Simulation summary

At the G0W0 from r2SCAN, with spin-orbit coupling where it matters, at 300 K level, KNbF6 (space group P42/mcm, tetragonal) (start: r²SCAN, carriers: electrons) shows an electron DOS effective mass (G0W0) of 33.6 m0.